Simulation summary

When Ga2PSb (space group Cm) is calculated with HSE06, the calculated energy band gap is 1.0 eV.

We ran r²SCAN on silylpotassium (space group P2₁/m, No. 11) and found that its calculated energy band gap is 2.2 eV.